Computed values

Formula; Case; Theory; Remark; IAO atomic charge of silicon in the electronic ground state [e]
SiO2 on Si(001) under 1.5% biaxial tension; "Si atom (bonded to 1 H at 1.48 Å and 3 Si at 2.35 to 2.36 Å; 1.0 Å into the Si from the interface) in a stack"; HSE06 hybrid DFT; one small model of the interface; 0.00